First-principles data

1. Ru4Ni2Al3Ga3 (I4/mmm): PET-OMat-S (machine-learned potential) E_f -0.49 eV/atom
2. MgZn3S2Te2 (C2): r2SCAN meta-GGA lowest zone-center optical phonon frequency (negative if imaginary) 69.34 cm⁻¹
3. Y3PS2 (P-3m1): DFT (PBEsol) electronic DOS in a window of about ±0.4 eV centered on the Fermi energy 0.364 states/eV per atom, largest normal-mode wavenumber at the simulation cell's Brillouin-zone center 323.5 cm⁻¹
4. hydrogen (P63/mmc), external pressure of 1 GPa: DFT-LDA (remark: without LO-TO splitting) highest-frequency Γ mode without LO–TO splitting 4155 cm⁻¹
5. barium carbodiimide (R-3m): vdW-DF2 volume per atom 21.4 Å³ per atom
6. ZrTi2TaGe2 (P4mm): r2SCAN meta-GGA volume per atom 17.1 Å³ per atom
7. CrMn2Ni (Fm-3m): r2SCAN meta-GGA (remark: doubtful) Hill-averaged shear modulus G_H 54.95 GPa, VRH Young's modulus 145.0 GPa, elastic stiffness constant C11 173.6 GPa, elastic stiffness constant C12 113.3 GPa, elastic stiffness constant C44 82.13 GPa, Poisson's ratio (Voigt–Reuss–Hill average) 0.319
8. Zr2V2CN (P2/m): r²SCAN+D3(BJ) E_f -0.91 eV/atom
9. TiW2O8 (P-3m1): HSE06+BSE lowest direct exciton binding energy 0.877 eV, first bright exciton energy E_X 3.420 eV, n(589 nm) with excitonic effects 2.236
10. Rb2NaLiZn2Se4 (C222): HSE06 hybrid DFT theoretical energy gap 2.55 eV
11. ScAl5N6 (P-4m2), -0.8% isotropic strain within the (110) plane: DFT (PBEsol) (remark: without LO-TO splitting) highest-frequency Γ mode without LO–TO splitting 831 cm⁻¹
12. ScNbO4 (Cmc21), +2.4% biaxial strain in the (001) plane, other dimensions held: HSE06 hybrid DFT (remark: doubtful: two programs disagree under PBEsol) shortest bond length from O to its first coordination sphere 1.780 angstrom
13. Co5NiAl2 (I4/mmm): r2SCAN meta-GGA volume per atom 11.3 Å³ per atom
14. plumbous oxide (P42/mnm): r2SCAN meta-GGA theoretical density 9.672 g/cm³, ⟨d_NN⟩ 2.310 angstrom, length of lattice vector a 5.477 angstrom, c 5.109 angstrom, average distance from the Pb site to its 4 nearest neighbors 2.469 angstrom [observed: PbO (phase not stated): density = 9.5 g/cm³ (given as relative density)]
15. Al3BN4 (P-43m), external pressure of 3 GPa: rMGGAC theoretical energy gap 4.20 eV
16. WC-type niobium(III) nitride, shear strain of +3% between the [11-20] and [1-100] directions: DFT (PBEsol) lowest zone-center optical phonon frequency (negative if imaginary) 522.5 cm⁻¹
17. RbLiCdO2 (C2/m): DFT (PBEsol) volume per atom 16.0 Å³ per atom
18. Ga3AlSb3N (Pmm2): MACE-MPA-0 (machine-learned potential) volume per atom 23.8 Å³ per atom
19. LaZrCo2Si2 (P-3m1): HSE06 hybrid DFT electronic DOS in a window of about ±0.2 eV centered on the Fermi energy 0.572 states/eV per atom
20. Pb2AlTaO6 (Fm-3m), at 6 GPa: DFT (PBEsol) volume per atom 11.6 Å³ per atom
21. Si3Se4 (Pbam), [010] axis strained uniaxially by -0.8%: r2SCAN meta-GGA volume per atom 21.9 Å³ per atom
22. BaZn2Si2 (I4/mmm): TM volume per atom 19.6 Å³ per atom
23. NbPd2 (Cmcm): HSE06 hybrid DFT electronic DOS in a window of about ±0.2 eV centered on the Fermi energy 0.641 states/eV per atom
24. Sc2AsPSe8 (P1): MVS theoretical energy gap 0.60 eV